Task: estimate the PBEsol, from the optical spectrum result for Lu2YS4 (Cmmm, #65) (wavelength: 633, thickness: 10).
Answer: ħω_p (Drude) 4.03 eV

Q: What does r2SCAN, from the optical spectrum give for YPt (Pm-3m, #221)?
A: The ħω_p (Drude) is 7.08 eV.

Q: What does r2SCAN+rVV10, from the optical spectrum give for LuZnSi (P-6m2, #187)?
A: The ħω_p (Drude) is 4.96 eV.

Q: What does r2SCAN, from the optical spectrum give for LiTiPd2 (P4/mmm, #123)?
A: The ħω_p (Drude) is 4.36 eV.

Task: estimate the r2SCAN, from the optical spectrum result for SrAlSi (P6_3/mmc, #194).
Answer: ħω_p (Drude) 3.99 eV

Task: estimate the r2SCAN+rVV10, from the optical spectrum result for NaBe2As2 (P-3m1, #164).
Answer: ħω_p (Drude) 4.14 eV

Task: estimate the r2SCAN+rVV10, from the optical spectrum result for CaTe3 (P4/mmm, #123).
Answer: ħω_p (Drude) 7.64 eV

Q: What does r2SCAN, from the optical spectrum give for Y2Zn17 (R-3m, #166)?
A: The ħω_p (Drude) is 4.46 eV.

Q: What does r2SCAN, from the optical spectrum give for SrZnBi2 (I4/mmm) (wavelength: 677, thickness: 10)?
A: The ħω_p (Drude) is 4.08 eV.

Task: estimate the r2SCAN+rVV10, from the optical spectrum result for Lu2C2IBr (Cm).
Answer: ħω_p (Drude) 3.65 eV

Task: estimate the r2SCAN, from the optical spectrum result for BaCuBiAs (I4/mmm, #139) (wavelength: 555, thickness: 10).
Answer: ħω_p (Drude) 5.34 eV

Q: What does r2SCAN+rVV10, from the optical spectrum give for HfTaB4 (P6/mmm, #191)?
A: The ħω_p (Drude) is 7.46 eV.

Task: estimate the r2SCAN, from the optical spectrum result for Cu4Zn3Ga (Im-3m, #229).
Answer: ħω_p (Drude) 8.84 eV

Q: What does r2SCAN, from the optical spectrum give for Mg3Pt3Ge2Sb (I-4m2, #119)?
A: The ħω_p (Drude) is 6.04 eV.

Q: What does r2SCAN, from the optical spectrum give for Ba2Rh3Ir (R-3m)?
A: The ħω_p (Drude) is 3.98 eV.

Q: What does r2SCAN+rVV10, from the optical spectrum give for LiSnSb2 (P4/mmm, #123)?
A: The ħω_p (Drude) is 8.72 eV.

Task: estimate the r2SCAN, from the optical spectrum result for KBi (P4/mmm).
Answer: ħω_p (Drude) 3.85 eV

Task: estimate the PBEsol, from the optical spectrum result for BaPd2In2 (P4/nmm, #129) (wavelength: 532, thickness: 10).
Answer: ħω_p (Drude) 4.42 eV

Q: What does r2SCAN+rVV10, from the optical spectrum give for YOs2Si2 (I4/mmm)?
A: The ħω_p (Drude) is 4.84 eV.

Task: estimate the PBEsol, from the optical spectrum result for PdZn2Al (F-43m) (wavelength: 633, thickness: 10).
Answer: ħω_p (Drude) 7.80 eV

Task: estimate the r2SCAN, from the optical spectrum result for MgCuAl (Cmcm, #63).
Answer: ħω_p (Drude) 4.26 eV

Task: estimate the PBEsol, from the optical spectrum result for MgZrSi (Pnma, #62) (wavelength: 633, thickness: 10).
Answer: ħω_p (Drude) 2.42 eV

Q: What does r2SCAN+rVV10, from the optical spectrum give for SeIBr2 (Imm2, #44)?
A: The ħω_p (Drude) is 3.64 eV.

Q: What does PBEsol, from the optical spectrum give for KCu2S2 (I4/mmm, #139) (wavelength: 1064, thickness: 10)?
A: The ħω_p (Drude) is 2.64 eV.

Task: estimate the PBEsol, from the optical spectrum result for SrMgPd (P4/nmm, #129) (wavelength: 800, thickness: 10).
Answer: ħω_p (Drude) 3.85 eV

Task: estimate the r2SCAN, from the optical spectrum result for BaGe6 (Cmcm, #63).
Answer: ħω_p (Drude) 4.44 eV

Task: estimate the r2SCAN+rVV10, from the optical spectrum result for NaMgSn (P63/mmc).
Answer: ħω_p (Drude) 5.03 eV

Task: estimate the r2SCAN+rVV10, from the optical spectrum result for InNb6S8 (P-3, #147) (wavelength: 633, thickness: 10).
Answer: ħω_p (Drude) 2.58 eV

Task: estimate the r2SCAN+rVV10, from the optical spectrum result for Sr3Pd3GeP2 (P-6m2, #187).
Answer: ħω_p (Drude) 5.03 eV

Q: What does PBEsol, from the optical spectrum give for Th2O2Te3 (P4mm) (wavelength: 633, thickness: 10)?
A: The ħω_p (Drude) is 4.74 eV.

Q: What does PBE, from the optical spectrum give for PtGaSi (Pnma, #62) (wavelength: 633, thickness: 10)?
A: The ħω_p (Drude) is 6.29 eV.

Task: estimate the r2SCAN, from the optical spectrum result for BaRhIn2 (Cmcm).
Answer: ħω_p (Drude) 3.86 eV